DFT results

[HSE06 at r²SCAN's lattice] Si, H–C defect pair (H_{i}–C_{Si}), charge -1, C3v symmetry, local vibrational mode: the 3rd highest of 4, 2-fold degenerate: ω_harm (64-site cell, 1 k-point) = 688 cm^-1